First-principles data

Q: What does PBEsol+DMFT give for a Ni_Al center in tetragonal SnAl2Ag9 (P4/mmm) (1 in 4)?
A: The largest long-lived d-shell local moment in the paramagnetic state is 0.587 Bohr magnetons and the maximum instantaneous local moment of a d shell is 1.016 Bohr magnetons.

Q: What does HSE06 give for a Ni_Co center in monoclinic Pd3CoSi4 (Pm) (1 in 4)?
A: The D(E) averaged from about 0.4 eV below to about 0.4 eV above E_F is 0.204 states/eV per atom.

Task: estimate the PBEsol result for a Ce_Y center in B1 YN (1 in 16).
Answer: substitution energy 0.38 eV

Task: estimate the rVV10 result for a sheet of SnGeO3 (R-3) (2 layers).
Answer: electron effective mass 0.80 m0

Task: estimate the vdW-DF-C09 result for hexagonal AlCuTi (P-6m2) (remark: doubtful: it includes the strain energy of another functional's geometry).
Answer: formation energy per atom -0.28 eV per atom

Q: What does HSE06 give for a Pb_Cr center in cubic Laves phase Cr2Nb (1 in 16)?
A: The substitution energy is 0.56 eV.

Q: What does r²SCAN+SOC give for BaYZn2Ge2 (P-3m1)?
A: The D(E) averaged from about 0.2 eV below to about 0.2 eV above E_F is 0.554 states/eV per atom.

Task: estimate the r²SCAN result for Ta10W (C2/m).
Answer: cell volume per atom 17.8 A^3/atom

Q: What does HISS give for tetragonal PdCs2I2Cl4 (I4/mmm)?
A: The calculated E_g is 2.47 eV.

Task: estimate the rev-vdW-DF2 result for a (110) slab of tetragonal ordered PbS0.6Se0.4 (I4/mmm) (6.0 Å film).
Answer: calculated E_g 1.48 eV

Q: What does TM give for an As_O center (site 3 of 3) in hexagonal perovskite Ta4Ba5O15 (1 in 15) (remark: doubtful)?
A: The total spin magnetic moment of the cell is 0.127 Bohr magnetons and the maximum local spin moment is 0.046 Bohr magnetons.

Q: What does r²SCAN give for a (111) slab of cubic HfCs2Br6 (6.2 Å film)?
A: The electron affinity χ is 2.74 eV.

Q: What does OFR2 give for Se substituting for O (site 2 of 2) in KSrNb2O6 (Cmmm) (1 in 18)?
A: The D(E) averaged from about 0.4 eV below to about 0.4 eV above E_F is 0.198 states/eV per atom.

Q: What does HISS give for an Au_Zn center in orthorhombic ZnPd6Cr (Pmmm) (1 in 4)?
A: The D(E) averaged from about 0.4 eV below to about 0.4 eV above E_F is 0.399 states/eV per atom, the DOS spin polarization near E_F is -35.01 %, the total spin magnetic moment of the cell is 3.655 Bohr magnetons and the maximum local spin moment is 3.649 Bohr magnetons.

Task: estimate the PBEsol result for a Bi_Te center in cubic PdTe2 (Pa-3) (1 in 16) (remark: doubtful: it includes the strain energy of another functional's geometry).
Answer: substitution energy 0.05 eV

Q: What does DD-r²SCANH give for a W_Ge center in hexagonal Bi2Ge3O9 (P63/m) (1 in 6)?
A: The calculated largest energy gap near the Fermi level is 3.979 eV and the calculated energy separation between the highest filled and lowest empty states is 3.979 eV.

Q: What does r²SCAN give for a neutral V_Ag center in tetragonal CuAgCo2 (I4/mmm) (36-atom cell, from the pure elements)?
A: The energy of formation is 0.97 eV.

Task: estimate the HSE06 result for trigonal Sn2BO3Br (P321).
Answer: cell volume per atom 19.7 A^3/atom

Q: What does r²SCAN+rVV10 give for a (100) slab of tetragonal NiTiSi2 (P4/nmm) (10.7 Å film)?
A: The D(E) averaged from about 0.2 eV below to about 0.2 eV above E_F is 0.659 states/eV per atom.

Experiment gives NaCl (Fm-3m) an electron affinity of 0.5 eV (single crystal, from Ag vacuum threshold minus Ag contact barrier, internal photoemission threshold).
Q: What does PBEsol+D3(BJ) give for a (001) slab of NaCl (8.4 Å film)?
A: The electron affinity χ is 1.56 eV.

Task: estimate the GAM result for CaMgF4 (C2/c).
Answer: calculated E_g (direct) 7.070 eV

Q: What does WC give for triclinic Pd4Ni4PtFeMn2 (P1)?
A: The magnetic moment is 1.23 μB/atom.

Task: estimate the LDA result for a neutral V_Mo center (next to 4 S and 2 Se) in monoclinic Mo3TiS7Se (Pm) (24-atom cell, from the pure elements) (remark: doubtful: it includes the strain energy of another functional's geometry).
Answer: energy of formation 5.90 eV

Q: What does PBEsol give for a Ni_Zn center (site 1 of 3) in orthorhombic InZn4Pt3Sr2 (C222) (1 in 12)?
A: The substitution energy is 1.01 eV.